First-principles data

Crystal; Functional; Remark; Result
P6/mmm YB2(11-20) on Pm-3m BaMoO3(110), fit 2; r2SCAN+rVV10; -; "ideal work of separation 3.10 J/m^2; minimum interfacial distance 1.46 angstrom; contact potential difference -0.438 eV"
CoAl(110)/rock salt-structured ZrN(110) interface; r2SCAN+rVV10; -; "ideal work of separation 3.16 J/m^2; interfacial work of adhesion (bounded above by 2γ of the metal) 3.16 J/m^2; equilibrium wetting angle θeq 79.6 degrees; equilibrium interface separation deq 2.18 angstrom"
Ag(100) grown on SnTe(100), lattice match 3; r2SCAN+rVV10; this method failed a lab check: work of separation; ideal work of separation 1.08 J/m^2
AlInP2(112) [zincblende (110)] grown on YScO3(100), lattice match 3; r2SCAN+rVV10; -; "ideal work of separation 1.64 J/m^2; minimum interfacial distance 1.80 angstrom; dipole-induced potential shift at the interface 1.37 eV"
Li(110) grown on PrH2(111); r2SCAN+rVV10; -; "ideal work of separation 0.944 J/m^2; minimum interfacial distance 1.85 angstrom; contact potential difference 0.460 eV"
CoF2(110) grown on KAs(001); r2SCAN+rVV10; -; "ideal work of separation 0.732 J/m^2; minimum interfacial distance 2.49 angstrom; dipole-induced potential shift at the interface 3.06 eV"
Mo2N(101) grown on CoSi2(111); r2SCAN+rVV10; -; "ideal work of separation 4.39 J/m^2; minimum interfacial distance 2.40 angstrom; contact potential difference -1.23 eV"
GeS2(001) grown on NaH(100); r2SCAN+rVV10; -; "ideal work of separation 0.200 J/m^2; minimum interfacial distance 2.86 angstrom; dipole-induced potential shift at the interface 0.195 eV"
GdSb(100) grown on PbS(100), lattice match 2; r2SCAN+rVV10; this method failed a lab check: work of separation; ideal work of separation 0.535 J/m^2
Ag(111) grown on PdAs2(111), lattice match 2; r2SCAN+rVV10; -; "ideal work of separation 1.87 J/m^2; minimum interfacial distance 2.67 angstrom; contact potential difference 0.0200 eV"
PrOI(001) grown on MgO(100); r2SCAN+rVV10; -; "ideal work of separation 0.275 J/m^2; minimum interfacial distance 3.33 angstrom; dipole-induced potential shift at the interface -0.0650 eV"
Ag(111) grown on SrWO4(101), lattice match 3; r2SCAN+rVV10; this method failed a lab check: work of separation; ideal work of separation 0.517 J/m^2
P-3m1 BaMg2Sb2(0001) on Cmcm InI(111), fit 2; r2SCAN+rVV10; -; "ideal work of separation 0.554 J/m^2; minimum interfacial distance 2.81 angstrom; dipole-induced potential shift at the interface -0.402 eV"
Ca(111) grown on RuSi(100); r2SCAN+rVV10; this method failed a lab check: work of separation; ideal work of separation 2.68 J/m^2
TiSi2(001) [Fddd] grown on NbIr3(111); r2SCAN+rVV10; -; "ideal work of separation 5.08 J/m^2; minimum interfacial distance 2.44 angstrom; contact potential difference -1.69 eV"
ZnTe(110) grown on YN(100), lattice match 2; r2SCAN+rVV10; -; "ideal work of separation 0.493 J/m^2; minimum interfacial distance 2.00 angstrom; dipole-induced potential shift at the interface 1.46 eV"
F-43m ZnS(110) on P63/mmc CuScO2(11-20); r2SCAN+rVV10; -; "ideal work of separation 0.940 J/m^2; minimum interfacial distance 2.04 angstrom; dipole-induced potential shift at the interface 1.56 eV"
Ag(111) grown on LuNiSb(110); r2SCAN+rVV10; this method failed a lab check: work of separation; ideal work of separation 1.88 J/m^2
CuSe2(001) grown on CaTi2O4(010), lattice match 3; r2SCAN+rVV10; -; "ideal work of separation 2.34 J/m^2; minimum interfacial distance 2.39 angstrom; contact potential difference 1.22 eV"
SrMoO4(101) grown on SrF2(111); r2SCAN+rVV10; -; "ideal work of separation 0.525 J/m^2; minimum interfacial distance 2.52 angstrom; dipole-induced potential shift at the interface -0.192 eV"
Fm-3m TiN(100) on Fm-3m Au(111), fit 2; r2SCAN+rVV10; -; "ideal work of separation 1.61 J/m^2; minimum interfacial distance 2.73 angstrom; contact potential difference -2.43 eV"
Li2Te(111) grown on BaSnO3(110); r2SCAN+rVV10; -; "ideal work of separation 0.812 J/m^2; minimum interfacial distance 1.83 angstrom; dipole-induced potential shift at the interface -0.0253 eV"
Nb3Al2C(100) grown on Cu(100); r2SCAN+rVV10; -; "ideal work of separation 3.34 J/m^2; minimum interfacial distance 2.00 angstrom; contact potential difference -0.696 eV"
P42/nmc ZrO2(101) on P-3m1 CaZn2As2(0001); r2SCAN+rVV10; -; "ideal work of separation 0.715 J/m^2; minimum interfacial distance 2.03 angstrom; dipole-induced potential shift at the interface -0.447 eV"
SrO(100) grown on TiPtSn(110); r2SCAN+rVV10; -; "ideal work of separation 1.14 J/m^2; minimum interfacial distance 1.83 angstrom; dipole-induced potential shift at the interface -3.23 eV"
BaSe(100) grown on TaON(11-1); r2SCAN+rVV10; -; "ideal work of separation 0.645 J/m^2; minimum interfacial distance 2.69 angstrom; dipole-induced potential shift at the interface -1.28 eV"
hexagonal MoTe2(0001) grown on rhombohedral InSe(0001); r2SCAN+rVV10; -; "ideal work of separation 0.249 J/m^2; minimum interfacial distance 3.73 angstrom; dipole-induced potential shift at the interface -0.0845 eV"
P21/m NbSe3(10-2) on R-3m RbNdS2(0001); r2SCAN+rVV10; this method failed a lab check: work of separation; ideal work of separation 0.259 J/m^2
W2C(101) grown on CaAgAs(0001); r2SCAN+rVV10; this method failed a lab check: work of separation; ideal work of separation 2.83 J/m^2
Pt(100) grown on ScN(100); r2SCAN+rVV10; this method failed a lab check: work of separation; ideal work of separation 2.89 J/m^2
Sr2ZnN2(001) grown on Cu2ZnSnS4(001), lattice match 2; r2SCAN+rVV10; -; "ideal work of separation 1.38 J/m^2; minimum interfacial distance 1.88 angstrom"
MgTiO3(01-12) grown on trigonal Si3N4(10-10); r2SCAN+rVV10; -; "ideal work of separation 2.17 J/m^2; minimum interfacial distance 1.62 angstrom; dipole-induced potential shift at the interface -1.18 eV"